Simulation summary

Calculations on the (1 0 0) face of TiCoSi (space group #62) (t_film = 6.1 Å) with LDA yield a work function of 4.78 eV.